The Mg–As complex (Mg_C–As_C) in carbon [Fd-3m] (charge 0, spin 1/2, about C3v symmetry, nucleus: C with 4 C at 1.49 to 1.55 Å, 4.84 Å from the atom with the most spin, mean of 3 alike) was studied in PBEsol on HSE06 geometries, where its ¹³C Fermi contact term a equals 4.63 MHz, its anisotropic ¹³C HFC A_aniso (A∥ = A_iso + 2A_aniso) equals 0.86 MHz and its atomic spin population (Voronoi partitioning) equals 0.007 electrons. Within r2SCAN on HSE06 geometries, the C–C complex (C_Si–C_Si) in zinc-blende silicon carbide (3C polytype, charge +1, spin 1/2, about Cs symmetry, nucleus: C with 1 C at 1.67 Å and 3 Si at 1.92 to 1.93 Å, 2.53 Å from the atom with the most spin) (remark: in a test radical the isotropic part was over 25% off the all-electron value) is found to have a ¹³C Fermi contact term a of 51.2 MHz and an anisotropic ¹³C HFC A_aniso (A∥ = A_iso + 2A_aniso) of 5.79 MHz.